Calculated properties

r²SCAN gives UW3B6 (space group P-6m2, No. 187) (remark: the magnetic order is undecided) a maximum magnetic moment on an individual atom of 1.04 Bohr magnetons, a magnetic polarization J of 0.15 T, a magnitude of the spin polarisation of the Fermi-level density of states of 3 % and an E(lowest non-FM order) − E(FM) of 2.4 meV per magnetic atom.
r²SCAN predicts that NaAuSe (space group Cmcm) has a V/N of 25.2 A^3/atom.
r2SCAN+rVV10 gives MnVO3(SO4) (space group P2_1, No. 4) (remark: the magnetic order is undecided) a maximum magnetic moment on an individual atom of 3.15 Bohr magnetons, a magnetic polarization J of 0.34 T and an E(lowest non-FM order) − E(FM) of 0.4 meV per magnetic atom.
r²SCAN gives Li5OCl3 (space group Cmcm, No. 63) (no spin) a heat of formation of -2.00 eV atom⁻¹.
r²SCAN predicts that BaCaPb (space group P-62m, No. 189) has a ρ_calc of 5.44 g/cc, an energy relative to the most stable decomposition products of 43 meV per atom, an atomization energy per atom of 3.05 eV atom⁻¹ and an electronic density of states at the Fermi level N(EF) of 0.01 per eV per atom.
PBE gives HfSn(PO4)2 (space group P1, No. 1) a V/N of 15.8 A^3/atom.
r²SCAN predicts that Sr2TaO3(BO3) (space group P21/m) has a V/N of 13.9 A^3/atom.
PBE+D3 predicts that diphosphorus tetroxide (space group C2/c, No. 15) has a V/N of 14.0 A^3/atom.